Calculated properties

a substrate-free HfO2 film 8 cation layers thick, cut parallel to the (110) plane of the monoclinic P21/c crystal (each surface carrying 1 added NH3 per 38 Å²) was studied in r²SCAN+rVV10 (remark: not checked against measurements; sensitive to the arrangement of H; the k-mesh can miss a band edge), where its depth of the bulk conduction band minimum below the mean vacuum level of the two faces equals 0.30 eV.
Within HSE06 + Boltzmann transport with a constant mean free path, rhombohedral Ca3Pd2 (R-3) (after r2SCAN structural relaxation) (remark: the same calculation in r2SCAN missed its lab check) is found to have an apparent carrier concentration from the magnitude of the mean Hall coefficient at 295 K of 2.24 ×10²² cm⁻³ and a Hall mobility per nm of mean free path at 295 K of 0.976 cm2/V·s.
the reaction CH2OH* → CH2* + OH* on Rh(111) was studied in rev-vdW-DF2 (remark: not checked against measurements), where its surface reaction energy ΔE, each adsorbate in its own cell equals -0.26 eV.
the dissociation of adsorbed BHCl into adsorbed BH and Cl on Co(0001) was studied in rev-vdW-DF2 (remark: not checked against measurements), where its surface reaction energy ΔE, each adsorbate in its own cell equals -0.28 eV.
Within RPBE on PBEsol geometries, Al on W's site at the ⟨100⟩ edge dislocation in cubic W (Im-3m) (b = ⟨100⟩, line direction ⟨011⟩, slip plane (011), defect spacing of 8.9 Å along the line) (remark: the same calculation in r2SCAN missed its lab check) is found to have a segregation energy to the dislocation, sign chosen so that positive means attraction of 1.21 eV.
Within LAK on r²SCAN geometries, an O atom (bonded to 1 In, 1 Ga and 1 Zn; 3.01 Å from the defect) at an O vacancy holding two H (charge 0; as two H on metals; the missing O was bonded to 1 In, 1 Ga and 1 Zn; nearest metals Ga at 1.9 Å, Zn at 2.3 Å, In at 2.5 Å, Ga at 2.8 Å and Ga at 3.1 Å) in InGaZnO4 (amorphous) (remark: such values missed their lab check; a learned potential made the glass; includes a lasting rearrangement of the glass) is found to have an electric quadrupole coupling constant C_Q of the O-17 nucleus of -3.27 MHz.
Within r²SCAN+rVV10, the band of the antisymmetric C-H stretch of CH3 bonded to N (the higher in wavenumber of 2 such; one mode per cell) at the reacting site after the step N-H* + Hf(NEtMe)4 → N-Hf(NEtMe)3* + HNEtMe on β-Si3N4(0001) surface terminated with 6.0 NH2 and 6.0 NH per nm² (supercell cross-section 1.5 nm²) (remark: such values missed their lab check in r2SCAN+rVV10; the product may have lower forms) is found to have a harm. freq. of 3052 cm⁻¹, a band position with Morse anharmonic correction of 2914 cm⁻¹ and a harmonic freq. (deuterated, H → D) of 2257 cm⁻¹.
Within PW6B95-D3(BJ)//ωB97X-D3(BJ), the homogeneous gas reaction VOCl3 + N2H4 → V(NH2NH)(OH)Cl3 (addition route) (remark: not checked against measurements) is found to have a reaction enthalpy ΔH_r (298 K) of 26.7 kJ mol⁻¹.
Within r2SCAN, wurtzite GaN with Sc on 25% of the cation sites ((0001) film at -2% biaxial strain, one quasi-random Ga36Sc12N48 cell, single domain) (remark: not checked against measurements) is found to have an elastic modulus C11 of 321 GPa, an elastic modulus C12 of 157 GPa, an elastic modulus C13 of 125 GPa, an elastic modulus C33 of 315 GPa and an elastic modulus C44 of 73 GPa.
the gas-phase dissociative electron attachment e⁻ + SeO2F → SeOF + O⁻ was studied in B2GP-PLYP-D3(BJ)//ωB97X-D3(BJ) (remark: not checked against measurements), where its thermodynamic energy threshold E_thr at 0 K equals 1.01 eV.
the gas-phase dissociative electron attachment e⁻ + SiHMe2Cl → SiHMe2⁻ + Cl was studied in ωB97M-V//ωB97X-D3(BJ) (remark: not checked against measurements), where its thermodynamic energy threshold E_thr at 0 K equals 4.03 eV.
the first intermediate in the aqueous cleavage of the B-O bond of B(OH)2-OPO(OH)2 (a cluster model of borophosphosilicate glass) by OH⁻ (3 further explicit waters, etchant at 1 mol/L, associative path; at this point: adduct) was studied in B3LYP-D4/C-PCM, where its B–O distance to the leaving group equals 1.476 Å.
Within ωB97M-V//r²SCAN+rVV10, the reaction O-H* + HfCl4 → O-HfCl3* + HCl at a full inhibitor layer of acetylacetone (enol) (bound by Hacac + OH* → C5H7O2* + H2O; 2.0 per nm²) on a-TiO2 with an OH site density of 4.1 sites/nm² (simulation cell cross-section 1.46 nm²) (remark: not checked against measurements; one patch of a glass that a learned potential made) is found to have an E_TS − E(separated reactants) of -1.24 eV, a surface reaction barrier starting from the adsorbed state of 0.87 eV, a TS energy on the inhibited surface relative to that on the uninhibited surface, each at its best site of 0.20 eV, an energy of the adsorbed products relative to the separated reactants of -1.59 eV and an overall reaction energy, separated reactants to separated products of -1.19 eV.
Sulfur incorporated on the oxygen sublattice in corundum-type Ga2O3 was studied in r2SCAN (remark: this charge state isn't settled), where its sulfur Bader net charge at a total defect charge of +6 equals 2.60 e, its sulfur Bader net charge at a total defect charge of +5 equals 1.85 e and its sulfur Bader net charge at a total defect charge of 0 equals -0.99 e.
A Zn atom (bonded to 4 O; 3.91 Å from the defect) at an O vacancy (charge +2; the missing O was bonded to 1 Ga and 2 Zn; nearest metals Zn at 2.5 Å, Zn at 2.5 Å, Ga at 2.9 Å, Ga at 3.1 Å and Ga at 3.4 Å) in a-Ga-Zn-O (cation ratio Ga:Zn = 1:2) was studied in r2SCAN (remark: not checked against measurements; a learned potential made the glass; includes a lasting rearrangement of the glass; without the cell's charged background, about 0.2 eV higher per unit of positive charge; with the core hole its sign may differ), where its initial-state ΔBE(Zn 1s) vs. the Zn mean in the defect-free film equals 0.07 eV and its Zn 1s BE shift (initial state only, same atom, defective minus pristine) equals 0.24 eV.
B2 adsorbed on Mo(110) was studied in optB88-vdW//rev-vdW-DF2 (remark: the same calculation in rev-vdW-DF2 missed its lab check), where its E_f (vs. BH3(g), H2(g)) equals -2.01 eV.
Within r2SCAN, a substitutional niobium dopant in α-Ti (remark: the same calculation in PBEsol missed its lab check) is found to have a lowest principal elastic dipole moment (positive sign: defect expands the lattice) of 0.4 eV, a middle principal value of the elastic dipole tensor P_ij (positive = expands the crystal) of 0.4 eV and a P_1 (elastic dipole principal values ordered P_1 ≥ P_2 ≥ P_3, positive for dilatation of the crystal) of 1.9 eV.
Within rev-vdW-DF2 on r²SCAN+rVV10 geometries, the reaction Si-CH3 + NH3 → Si-NH2 + CH4 of one molecule with one Si-CH3 bond in amorphous organosilicate dielectric (SiCOH) averaging 0.33 methyl groups per silicon atom (simulated as Si30C10O55H30) (for one representative 1.83 Å Si–C bond, attacked Si coordinated by 3 O and 1 C, leaving C by 3 H and 1 Si, at 109°, 111° and 112° to the breaking bond) (remark: barely checked against measurements; the glass is a bond-switching model; probably about 0.2 eV too low, to judge by coupled cluster on molecules) is found to have a saddle-point energy (isolated molecule + pristine glass taken as zero) of 2.11 eV and an activation barrier ΔE‡ referenced to the molecule's most stable precursor state at the bond of 2.48 eV.
A Ga atom (neighbours O at 1.87, 1.88 and 1.89 Å; nearest metal Zn at 2.69 Å; 1.77 Å from the defect) with the most spin in its sphere at an O vacancy (charge +1; the missing O was bonded to 2 Ga and 2 Zn; nearest metals Zn at 1.4 Å, Ga at 1.8 Å, Zn at 2.3 Å, Ga at 2.3 Å and Ga at 3.4 Å) in amorphous In-Ga-Zn oxide (In:Ga:Zn = 1:3:2) was studied in HSE06 on r²SCAN geometries (remark: not checked against measurements; a learned potential made the glass; this method's Ga and In couplings were 30 to 70% too small in two measured radicals; the isotropic part lacks core polarization; this form is never the stable one in HSE06), where its Fermi contact term of the ⁶⁹Ga nucleus equals 2352 MHz, its smallest-magnitude ⁶⁹Ga A-tensor principal value equals 2275 MHz, its principal value of A(⁶⁹Ga) with the second-largest magnitude equals 2280 MHz and its ⁶⁹Ga HFC tensor principal value of greatest magnitude equals 2502 MHz.
Within HSE06, Sb on N's site in wurtzite GaN (P63mc) (charge +1, spin 1/2, about C1 symmetry, nucleus: N with 4 Ga at 1.91 to 1.98 Å, 3.26 Å from the atom with the most spin) is found to have a smallest-magnitude principal value of the ¹⁴N hyperfine tensor of 6.38 MHz, an intermediate-magnitude principal value of the ¹⁴N hyperfine tensor of 6.45 MHz, a largest-magnitude principal value of the ¹⁴N hyperfine tensor of 20.4 MHz and a core contribution to A_iso(¹⁴N) of -4.62 MHz.
SiH3SiH2SiH2 on Si-terminated tetragonal MoSi2(112) in the presence of preadsorbed oxygen (12.1 × 10¹⁴ atoms/cm²) (cell cross-section 1.24 nm^2) was studied in r²SCAN+rVV10//rev-vdW-DF2 (remark: the same calculation in rev-vdW-DF2 missed its lab check on clean surfaces; the surface itself rearranges; the layer has a lower arrangement that the search missed; may include a further rebuilding of the surface), where its E_f (vs. SiH4(g), H2(g)) equals -0.39 eV and its change in adsorption energy relative to the clean surface (positive = weaker binding) equals 0.65 eV.
Within r²SCAN with semicore states, an O atom (bonded to 1 In and 3 Zn at 1.95 to 2.36 Å) in amorphous In-Zn oxide (In:Zn = 1:1) (defect-free, quenched sample 1) (remark: such values missed their lab check; a learned potential made the glass) is found to have an electric quadrupole coupling constant C_Q of the O-17 nucleus of -1.51 MHz.
Within PBE0-D3(BJ)/SMD//B3LYP-D4, the aqueous cleavage of the In-As bond of In(OH)2(H2O)-AsH2 (a cluster model of InAs) by HF (3 further explicit waters, etchant at 1 mol/L, a path on which the metal first binds the new group) (remark: this method missed its lab check; the metal has fewer neighbors than in many solids, so may react far more easily than its film; the metal may hold too few waters; ωB97M-V's barriers on metals are below measured ones) is found to have a Gibbs free energy barrier at 25 °C (largest rise from the reactants or any preceding minimum, including off-path minima) of 95.6 kJ mol⁻¹ and a log₁₀(k_TST/s⁻¹) per bond (25 °C, [etchant] = 1 M) of -4.0.
Within transition-state theory on r²SCAN+rVV10 (no better than guessing on published processes), the initial uptake of bis(ethylcyclopentadienyl)ruthenium after the inhibitor acetylacetone (enol) (100 Pa; a layer with a one-molecule gap in each cell wherever it stays) on bare W(110) versus methylated amorphous SiO2 (a model of SiOCH), with 2.8 Si-CH3 and 1.4 OH per nm² (precursor at 10 Pa) (remark: this method missed its lab check on sticking probabilities; first steps on ideal surfaces, not a film's selectivity; one patch of a glass that a learned potential made; the limits are for a further step that takes 1 s or no time; the slab may have a lower form; this approach missed its lab check on selectivity; uptake on SiOCH may be too high; uptake on W(110) may be too high) is found to have a lower bound on the orders of magnitude by which uptake is faster on W(110) than on SiOCH at 150 °C of 18.8 and an upper limit of the log10 uptake-rate ratio W(110)/SiOCH at 150 °C of 22.8.